| crystal | system | theory | remark | result |
|---|---|---|---|---|
| bare W(110) | reaction HfCp(NMe2)3 → C11H22HfN3* + H* (by C-H scission; HfCp(NMe2)3 = (cyclopentadienyl)tris(dimethylamido)hafnium) at a full inhibitor layer of methanethiol (bound by MeSH → CH3S* + ½ H2; 8.1 per nm²), less one molecule per cell,, 1.48 nm² cell, gas at 10 Pa | transition-state theory on rev-vdW-DF2//r2SCAN+rVV10 | not checked against measurements; a product has no bond to the surface, and might desorb; an unconfirmed saddle; assumes that the H is carried off; its electronic state is in doubt; the reference layer relaxed to a lower form; with estimated vibrations | base-10 logarithm of the per-site net rate in s⁻¹ at 150 °C, assuming no competing reactions -27.2; base-10 logarithm of the per-site net rate in s⁻¹ at 250 °C, assuming no competing reactions -23.3; base-10 logarithm of the per-site net rate in s⁻¹ at 350 °C, assuming no competing reactions -20.7 |
| a-Si<sub>3</sub>N<sub>4</sub> slab terminated by NH<sub>2</sub> (4.3 nm⁻²) and NH (4.3 nm⁻²) | reaction N-[C2H6ClSi]* + Ru(EtCp)2 → N-Ru(EtCp)* + [C2H6ClSi]EtCp (Ru(EtCp)2 = bis(ethylcyclopentadienyl)ruthenium) at a full inhibitor layer of dichlorodimethylsilane (bound by SiMe2Cl2 + H* → SiC2H6Cl* + HCl; 2.6 per nm²), less one molecule per cell,, 1.16 nm² supercell, gas pressure 10 Pa | transition-state theory on HSE06-D3(BJ)//r2SCAN+rVV10 | not checked against measurements; from a constrained structure, not a true saddle; its edge-sharing tetrahedra may be unusually reactive; one patch of a glass that a learned potential made; the final products' energy is unknown; the slab has a lower form; with estimated vibrations | base-10 logarithm of the per-site net rate in s⁻¹ at 150 °C, assuming no competing reactions -63.8; base-10 logarithm of the per-site net rate in s⁻¹ at 250 °C, assuming no competing reactions -51.9; base-10 logarithm of the per-site net rate in s⁻¹ at 350 °C, assuming no competing reactions -43.8 |
| Si(100)-(2×1), with one H on each dimer atom | reaction BuSH → SBu* + H* (by S-H scission, opening one of the surface's Si-Si bonds; BuSH = butanethiol), 1.18 nm² cell, gas at 10 Pa | transition-state theory on optB88-vdW//r2SCAN+rVV10 | r2SCAN+rVV10 missed its lab check on sticking probabilities | base-10 logarithm of the per-site net rate in s⁻¹ at 150 °C, assuming no competing reactions -10.7; base-10 logarithm of the per-site net rate in s⁻¹ at 250 °C, assuming no competing reactions -8.7; base-10 logarithm of the per-site net rate in s⁻¹ at 350 °C, assuming no competing reactions -7.3; base-10 logarithm of the per-site net rate in s⁻¹ at 450 °C, assuming no competing reactions -6.8 |
| amorphous Ta<sub>2</sub>O<sub>5</sub> film surface with an areal OH density of 4.7/nm² | reaction O-H* + MoO2Cl2 → O-MoOCl2(OH)* at a full inhibitor layer of butylphosphonic acid (bound by BuPO3H2 + OH* → PC4H10O3* + H2O; 4.7 per nm²), less one molecule per cell,, 1.27 nm² supercell, gas pressure 10 Pa | transition-state theory on HSE06-D3(BJ)//r2SCAN+rVV10 | not checked against measurements; a surface atom is drawn up, over an unknown barrier; an unconfirmed saddle; one patch of a glass that a learned potential made; the product can fall back, so it assumes a further step that takes 1 s; the reference layer relaxed to a lower form; the slab has a lower form; with estimated vibrations | base-10 logarithm of the per-site net rate in s⁻¹ at 250 °C, assuming no competing reactions -13.2; base-10 logarithm of the per-site net rate in s⁻¹ at 400 °C, assuming no competing reactions -13.4; base-10 logarithm of the per-site net rate in s⁻¹ at 550 °C, assuming no competing reactions -13.4 |
| clean Ru(0001) | reaction Hf(OtBu)4 → Hf(OtBu)3* + OtBu* (Hf(OtBu)4 = tetrakis(tert-butoxo)hafnium) at a full inhibitor layer of pyridine (bound by pyridine → pyridine*; 2.5 per nm²), 1.57 nm² supercell, gas pressure 10 Pa | transition-state theory on r2SCAN+rVV10 | not checked against measurements; the inhibitors move aside, over an unknown barrier; the product can fall back, so it assumes a further step that takes 1 s; with estimated vibrations | base-10 logarithm of the per-site net rate in s⁻¹ at 150 °C, assuming no competing reactions -16.6; base-10 logarithm of the per-site net rate in s⁻¹ at 250 °C, assuming no competing reactions -16.8; base-10 logarithm of the per-site net rate in s⁻¹ at 350 °C, assuming no competing reactions -16.9 |
| hydroxylated monoclinic ZrO2(-111), with 4.5 bridging OH per nm² | reaction O-H* + SiMe2(NMe2)2 → O-SiMe2(NMe2)* + HNMe2 (SiMe2(NMe2)2 = bis(dimethylamino)dimethylsilane), 1.33 nm² cell, gas at 10 Pa | transition-state theory on HSE06-D3(BJ)//r2SCAN+rVV10 | r2SCAN+rVV10 missed its lab check on sticking probabilities; includes a rearrangement of the surface | base-10 logarithm of the per-site net rate in s⁻¹ at 150 °C, assuming no competing reactions 0.8; base-10 logarithm of the per-site net rate in s⁻¹ at 250 °C, assuming no competing reactions 2.1; base-10 logarithm of the per-site net rate in s⁻¹ at 350 °C, assuming no competing reactions 1.3; base-10 logarithm of the per-site net rate in s⁻¹ at 450 °C, assuming no competing reactions 0.7 |
| amorphous SiO<sub>2</sub> film surface with an areal OH density of 4.1/nm² | reaction O-H* + AlMe2(OiPr) → O-AlMe2* + iPrOH (AlMe2(OiPr) = isopropoxodimethylaluminium) at a full inhibitor layer of acetic acid (bound by AcOH + OH* → C2H3O2* + H2O; 3.4 per nm²), less one molecule per cell,, 1.45 nm² supercell, gas pressure 10 Pa | transition-state theory on optB88-vdW//r2SCAN+rVV10 | not checked against measurements; one patch of a glass that a learned potential made; the slab has a lower form; with estimated vibrations | base-10 logarithm of the per-site net rate in s⁻¹ at 150 °C, assuming no competing reactions 4.4; base-10 logarithm of the per-site net rate in s⁻¹ at 250 °C, assuming no competing reactions 4.3; base-10 logarithm of the per-site net rate in s⁻¹ at 350 °C, assuming no competing reactions 4.3 |
| clean Cu(111) | reaction CHO2* + H2O → HCOOH + OH* at a full inhibitor layer of HCOOH (bound by HCOOH → CHO2* + ½ H2; 6.7 per nm²), 1.48 nm² supercell, gas pressure 10 Pa | transition-state theory on r2SCAN+rVV10 | this method missed its lab check on layers' densities and losses; includes a rearrangement of the surface | base-10 logarithm of the per-site net rate in s⁻¹ at 150 °C, assuming no competing reactions 1.9; base-10 logarithm of the per-site net rate in s⁻¹ at 250 °C, assuming no competing reactions 2.4; base-10 logarithm of the per-site net rate in s⁻¹ at 350 °C, assuming no competing reactions 2.4; base-10 logarithm of the per-site net rate in s⁻¹ at 450 °C, assuming no competing reactions 2.3 |